crystal; space group; case; method; remark; energy of formation [eV/atom]; expt.
monoclinic Ca2PbBr6; C2/m, no. 12; isolated sheet, 1 layer; DFT-LDA; doubtful: it includes the strain energy of another functional's geometry; -1.95; -
orthorhombic palladium monosilicide; -; -; AM05; doubtful: it includes the strain energy of another functional's geometry; -0.64; formation enthalpy = -57.8 kJ/mol, or -0.3 eV/atom
orthorhombic Zn2GaNO2; Cmc21, no. 36; -; DFT (PBEsol); -; -1.17; -
monoclinic HfVS2Te2; P2/m, no. 10; -; DFT-LDA; doubtful: it includes the strain energy of another functional's geometry; -0.87; -